Calculated properties

According to r2SCAN+D3(BJ), a 2D sheet of InGaSSe (bilayer, parallel stacking, Se above a hollow site) (remark: doubtful) has an E_vac − E_VBM of 6.44 eV.

At the PBE+D3(BJ) level, BaSrCa2N2Cl2 (space group R3m) (m/n superlattice, m = 1, n = 1) (remark: doubtful) shows a hole effective mass m_h* harmonically averaged over directions of 3.784 m0.

At the PBE+D3 level, a sheet of CuAl2S4 (two layers, parallel, S over S) shows an average DOS within approximately ±0.2 eV of the Fermi level of 0.298 states/eV per atom and an interlayer binding energy E_b of the two sheets of 0.538 J/m².

At the PBE+D3(BJ) level, a 2D sheet of ordered AlSe0.5S0.5 (bilayer, parallel stacking, Se above a hollow site) (remark: doubtful) shows an EA of 4.17 eV.

According to GGA-PBEsol, AlAs has a theoretical electronic band gap of 1.34 eV. As measured, it has a band gap of 2.2 eV (zinc blende, 300 K).

At the optB86b-vdW level, a 2D sheet of InSe (bilayer, 0° twist, Se atop Se) shows a theoretical electronic band gap of 1.15 eV.

At the r²SCAN level, NiPdGe2 (space group Pmn2_1) (m/n superlattice, m = 2, n = 2) (remark: doubtful: it includes the strain energy of another functional's geometry) shows a ΔE_f of -0.33 eV/atom.

According to TPSS, TiAl (space group P-6m2) (m/n superlattice, m = 1, n = 1) has a theoretical electronic band gap of 0.00 eV. Experimentally, TiAl (phase not stated) has a band gap of 0 eV (metallic, no gap).

According to GGA-PBE, a 2D sheet of NbOS (bilayer, 180° twist, O on top of Nb) has an average DOS within approximately ±0.2 eV of the Fermi level of 1.177 states/eV per atom.

According to MACE-MPA-0 (machine-learned potential), a 2D sheet of Tl2O (bilayer, 180° twist, Tl above subsurface Tl) has an interlayer binding energy E_b of the two sheets of 0.053 J/m².

At the GGA-PBEsol level, IrCo2Pt (space group C2/m) shows an average DOS within approximately ±0.4 eV of the Fermi level of 1.287 states/eV per atom, a spin polarization around the Fermi energy of -29.01 % and a maximum spin magnetic moment on a single atom of 1.728 μB.

At the PET-MAD-S 1.6 (machine-learned potential) level, a 2D sheet of GeSe2 (remark: doubtful: it includes the strain energy of another functional's geometry) shows a ΔE_f of -0.13 eV/atom.